{"formula": "Ta₂MoMn intermetallic", "sg": "P4/mmm", "xc": "GGA-PBEsol", "DOS within ~0.2 eV of EF [states/eV per atom]": 0.675, "mean Fermi speed [10⁵ m/s]": 4.600, "GH [GPa]": 93.10, "Young's modulus (Voigt–Reuss–Hill average) [GPa]": 248.2, "C11 [GPa]": 421.8, "C12 [GPa]": 164.2}
{"formula": "Y6Ge2SbSe3", "sg": "P-1", "case": "neutral Ge vacancy, 36-atom cell", "xc": "r²SCAN", "mean outward NN displacement Δr around the defect [Å]": 0.101, "largest displacement of a host atom [Å]": 0.154}
{"formula": "strontium magnesium indium germanide SrMg₂InGe", "sg": "I4mm", "case": "Pb at the Mg position, 1 in every 10 substituted", "xc": "r2SCAN+SOC", "energy of substitution [eV]": 0.9}
{"formula": "As₂OS₂", "sg": "P1", "case": "atomically thin sheet, 1-layer", "xc": "rVV10", "electron affinity (EA) [eV]": 4.0}
{"formula": "potassium sodium palladium sulfide KNaPdS₂", "sg": "Cmc2₁", "case": "(010) surface, 16.5 Å thick film", "xc": "r²SCAN", "electron affinity (EA) [eV]": 3.4}
{"formula": "YScIr intermetallic", "sg": "Pnma", "xc": "HSEsol", "DOS within ~0.4 eV of EF [states/eV per atom]": 0.618}
{"formula": "BaAg₂SnTeS₂Se", "sg": "P1", "xc": "PBEsol+D3", "remark": "doubtful: it includes the strain energy of another functional's geometry", "mixing energy relative to BaAg₂SnS₃Se and BaAg₂SnTe₃Se in the P1 structure [meV/atom]": 19.34}
{"formula": "Hf₃Mn₂Ir intermetallic", "sg": "P4/mmm", "case": "(110) surface, 8.9 Å thick film", "xc": "r²SCAN", "remark": "doubtful: it includes the strain energy of another functional's geometry", "specific surface energy [J m-2]": 1.8}